the study of adsorption in HSE06+D4 (starting from r2SCAN's structures) run on HfZrO4 (hafnium zirconium oxide) (space group No. 51), (0 1 1)-oriented surface finished: fluorine adsorption energy E_ads at the HSE06-D4 level = 1.95 eV
the study of adsorption in HSE06+D4 (starting from r2SCAN's structures) run on Ba2Be2HfO6 (space group R-3m), (0001) surface finished: fluorine adsorption energy E_ads at the HSE06-D4 level = 1.20 eV
the study of adsorption in HSE06+D4 (starting from r2SCAN's structures) run on BaAl2O4 (barium aluminum oxide) (space group No. 166), (0001)-oriented surface finished: fluorine adsorption energy E_ads at the HSE06-D4 level = 1.69 eV
the study of adsorption in HSE06+D4 (starting from r2SCAN's structures) run on Ca4Cd3ZnHf8O24 (space group P-1), (001) surface finished: fluorine adsorption energy E_ads at the HSE06-D4 level = 2.38 eV
the study of adsorption in HSE06+D4 (starting from r2SCAN's structures) run on BaAl2HfO6 (barium aluminum hafnium oxide) (space group No. 2), (0 0 1)-oriented surface, slab: large finished: fluorine adsorption energy E_ads at the HSE06-D4 level = 2.35 eV
the study of adsorption in HSE06+D4 (starting from r2SCAN's structures) run on CaCdHf2O6 (calcium cadmium hafnium oxide) (space group No. 148), (11-20)-oriented surface finished: fluorine adsorption energy E_ads at the HSE06-D4 level = 0.10 eV